Simulation summary

Task: estimate the HSE06 result for Ge on Ga's site next to Mn on Ga's site in wurtzite GaN (P63mc) (charge 0, spin 5/2, about C1 symmetry, nucleus: Ga with 4 N at 1.89 to 2.01 Å, 3.18 Å from the atom with the most spin) (remark: the isotropic part lacks core polarization).
Answer: principal ⁶⁹Ga hyperfine value (smallest in size) 8.56 MHz, principal ⁶⁹Ga hyperfine value (middle in size) 9.39 MHz and principal ⁶⁹Ga hyperfine value (largest in size) 10.7 MHz

Task: estimate the HSE06 result for the Ga_As–S_As pair in zinc blende GaAs (charge 0, spin 1/2, about C1 symmetry, nucleus: Ga with 1 Ga at 2.37 Å and 3 As at 2.46 to 2.47 Å, 2.37 Å from the atom with the most spin) (remark: sensitive to the k-mesh; rough, as it's sensitive to the k-mesh; the isotropic part lacks core polarization).
Answer: principal ⁶⁹Ga hyperfine value (smallest in size) -59.0 MHz, principal ⁶⁹Ga hyperfine value (middle in size) -60.0 MHz and principal ⁶⁹Ga hyperfine value (largest in size) -60.8 MHz

Task: estimate the HSE06 result for Rh_Ga in monoclinic Ga2O3 (charge +2, spin 1, on the Ga site with 6 O at a mean 2.00 Å, about Cs symmetry, nucleus: Ga with 6 O at 1.91 to 2.10 Å, 3.12 Å from the atom with the most spin, mean of 2 alike) (remark: the isotropic part lacks core polarization).
Answer: principal ⁶⁹Ga hyperfine value (smallest in size) -10.8 MHz, principal ⁶⁹Ga hyperfine value (middle in size) -11.8 MHz and principal ⁶⁹Ga hyperfine value (largest in size) -11.9 MHz